Computed values

harmonic transition-state theory on rev-vdW-DF2 predicts that the reaction HI* → H* + I* on Al-terminated θ-CuAl2(001) precovered with 13.7 O per nm² (1.46 nm² cell) (remark: this method missed its lab check on clean surfaces' barriers; the layer has a lower arrangement that the search missed; the barrier may be far too high, as the path may not begin at the reactant's lowest pose; the saddle has no imaginary mode on a rigid slab; the surface itself rearranges; counts from the reactant's rearranged layer; the top may be too high, as its layer is in a higher form than the reactant's; may include a further rebuilding of the surface; the saddle is mainly another motion than the bond's breaking) has a log10 γ (reaction probability per gas-phase collision with the surface, no blocking by the layer, 300 °C) of -11.9.

harmonic transition-state theory on r2SCAN+rVV10//rev-vdW-DF2 predicts that the loss of one H atom from adsorbed SiH4 to the Rh(111) surface, leaving SiH3* and H*, at a chlorine precoverage of 7.0 atoms per nm² (surface cell area 1.01 nm²) (remark: the same calculation in rev-vdW-DF2 missed its lab check on clean surfaces' barriers; the slab's lower magnetic state isn't used) has a log10 γ (reaction probability per gas-phase collision with the surface, no blocking by the layer, 300 °C) of 0.0.

harmonic transition-state theory on rev-vdW-DF2 predicts that SiO* → O* + Si* on O-precovered Mo(110) (10.7 O atoms/nm²) (surface cell area 1.12 nm²) (remark: this method missed its lab check on clean surfaces' barriers; the layer has a lower arrangement that the search missed; the saddle has no imaginary mode on a rigid slab; the layer rearranges into a higher form than its reference, and a lower one may exist; any barrier to entering the layer is left out) has a log10 γ (reaction probability per gas-phase collision with the surface, no blocking by the layer, 300 °C) of 0.0.

harmonic transition-state theory on r2SCAN+rVV10//rev-vdW-DF2 gives the reaction HCHO* → HCO* + H* on Ir(111) precovered with 1.9 (MeCp) per nm² (1.61 nm² cell) (remark: the same calculation in rev-vdW-DF2 missed its lab check on clean surfaces' barriers; any barrier to entering the layer is left out; the saddle is mainly another motion than the bond's breaking) a log10 γ (reaction probability per gas-phase collision with the surface, no blocking by the layer, 300 °C) of 0.0.

harmonic transition-state theory on optB88-vdW//rev-vdW-DF2 predicts that the reaction Ru(cymene)(chd)* → Ru(chd)* + cymene* on Ru(0001) precovered with 0.6 cymene per nm² (1.59 nm² cell, chd: 1,3-cyclohexadiene, cymene: p-cymene) (remark: the same calculation in rev-vdW-DF2 missed its lab check on clean surfaces' barriers; the barrier may be too high, as the path starts above the reactants' lowest state; any barrier to entering the layer is left out; may be too fast, as any rise to the separated fragments isn't counted) has a log10 γ (reaction probability per gas-phase collision with the surface, no blocking by the layer, 300 °C) of -0.1.

harmonic transition-state theory on r2SCAN+rVV10//rev-vdW-DF2 gives H loss from H2O* to give OH* and H* on the Si-terminated (112) facet of tetragonal-phase MoSi2 already carrying 7.3 O adatoms per nm² (surface cell area 1.24 nm²) (remark: the same calculation in rev-vdW-DF2 missed its lab check on clean surfaces' barriers; the layer has a lower arrangement that the search missed; the barrier may be too high, as the path starts above the reactants' lowest state; the surface itself rearranges; counts from the reactant's rearranged layer; the top may be too high, as its layer is in a higher form than the reactant's; may include a further rebuilding of the surface; any barrier to entering the layer is left out) a log10 γ (reaction probability per gas-phase collision with the surface, no blocking by the layer, 300 °C) of -3.5.

harmonic transition-state theory on optB88-vdW//rev-vdW-DF2 gives the reaction Al(iPr-amd)I2* → Al(iPr-amd)I* + I* on Al/Co-terminated CoAl(110) (iPr-amd: N,N'-diisopropylacetamidinate) (remark: the same calculation in rev-vdW-DF2 missed its lab check on barriers; the program warned about an electronic state) a log10 of the probability of reaction per surface impingement from the gas at 300 °C of 0.0.